Calculated properties

According to r2SCAN, perovskite potassium copper trifluoride [I4/mcm, #140] has a splitting between the top valence band and the next same-spin band of 0.00 eV. According to r2SCAN, Sc₇Cl₁₂ [R3, #146] has a splitting between the top valence band and the next same-spin band of 0.25 eV. At the r²SCAN+rVV10 level, Tl₄Ce₃NpS₈ [R3̄m, #166] shows a splitting between the top valence band and the next same-spin band of 0.00 eV and a ΔE to VB top of opposite spin of 0.43 eV. According to r2SCAN, TcOF₃ [P2₁2₁2₁, #19] has a splitting between the top valence band and the next same-spin band of 0.00 eV. According to r²SCAN+rVV10, CsIn₂PuBr₆ [P1, #1] has a splitting between the top valence band and the next same-spin band of 0.13 eV and a ΔE to VB top of opposite spin of 0.59 eV. At the r²SCAN+U level, Ba₂YCo₂F₁₁ [P3₂, #145] shows a splitting between the top valence band and the next same-spin band of 0.00 eV and a ΔE to VB top of opposite spin of 0.15 eV. At the r²SCAN+U level, RbU(PO4)2 [P-3m1] shows a splitting between the top valence band and the next same-spin band of 0.00 eV and a ΔE to VB top of opposite spin of 0.09 eV. According to r2SCAN, CdIr₂O₆ [P3̄1m, #162] has a splitting between the top valence band and the next same-spin band of 0.00 eV. At the r²SCAN+rVV10 level, Na₃Ce₂NpSe₆ [C2/m, #12] shows a splitting between the top valence band and the next same-spin band of 0.00 eV and a ΔE to VB top of opposite spin of 1.67 eV. According to r²SCAN+U, orthorhombic lithium hexafluorovanadate(III) has a splitting between the top valence band and the next same-spin band of 0.00 eV. At the r²SCAN+U level, Ni(BF₄)F [C2/c, #15] shows a splitting between the top valence band and the next same-spin band of 0.01 eV. At the r2SCAN level, triclinic copper(II) tungstate shows a splitting between the top valence band and the next same-spin band of 0.03 eV. At the r2SCAN level, MgZn₂MnS₄ [I4̄2m, #121] shows a splitting between the top valence band and the next same-spin band of 0.09 eV. According to r²SCAN+U, KNi₂(SeO₄)₂(OH)·H₂O [Cm, #8] has a splitting between the top valence band and the next same-spin band of 0.09 eV. At the r²SCAN+U level, MnPtO₄ [I4₁md, #109] shows a splitting between the top valence band and the next same-spin band of 0.08 eV. At the r2SCAN level, zircon-type PaSiO₄ shows a splitting between the top valence band and the next same-spin band of 0.02 eV. At the r²SCAN+U+rVV10 level, RbSrCo₂Br₈ [P1̄, #2] shows a splitting between the top valence band and the next same-spin band of 0.01 eV. According to r²SCAN+U, Cs₂TlFeO₄ [I4̄, #82] has a splitting between the top valence band and the next same-spin band of 0.12 eV. At the r2SCAN level, Cm₂Ta₂O₇Cl₂ [C2/m, #12] shows a splitting between the top valence band and the next same-spin band of 0.01 eV. According to r²SCAN+rVV10, Tl2Ag2UTe4 [C2/m] has a splitting between the top valence band and the next same-spin band of 0.20 eV. At the r²SCAN+U level, FeSnF₄ [C2/c, #15] shows a splitting between the top valence band and the next same-spin band of 0.00 eV. At the r²SCAN+rVV10 level, C₈H₂₀Cl₂CoN₄O₄ [P1̄, #2] shows a splitting between the top valence band and the next same-spin band of 0.00 eV and a ΔE to VB top of opposite spin of 0.09 eV. According to r²SCAN+U, MgFeTiO₄ [P4₁, #76] has a splitting between the top valence band and the next same-spin band of 0.00 eV. At the r²SCAN+U level, Mg2FeMoO6 [P1] shows a splitting between the top valence band and the next same-spin band of 1.07 eV. According to r2SCAN, TlBeMnS₃ [Cmcm, #63] has a splitting between the top valence band and the next same-spin band of 0.00 eV. According to r²SCAN+U, U(PO₄)F [Pnma, #62] has a splitting between the top valence band and the next same-spin band of 0.00 eV. According to r2SCAN, CaMnSn [P4/nmm, #129] has a splitting between the top valence band and the next same-spin band of 0.00 eV. According to r2SCAN, Yb₂(SeO₄)₃ [P2₁/c, #14] has a splitting between the top valence band and the next same-spin band of 0.00 eV and a ΔE to VB top of opposite spin of 0.37 eV. At the r²SCAN+U level, Li3Al2CrO6 [C2/m] shows a splitting between the top valence band and the next same-spin band of 0.13 eV. At the r²SCAN+U level, RbAlCrF₆ [Imma, #74] shows a splitting between the top valence band and the next same-spin band of 0.00 eV. At the r2SCAN level, KCmW₂O₈ [C2/c, #15] shows a splitting between the top valence band and the next same-spin band of 0.00 eV. At the r²SCAN+U level, NiIn₂PuO₈ [C2/m, #12] shows a splitting between the top valence band and the next same-spin band of 0.01 eV.